Computed values

Calculations on Mo1 N2 W1 (space group Pmma, no. 51) with SevenNet-l3i5 (machine-learned potential) yield a heat of formation of -0.33 eV/atom.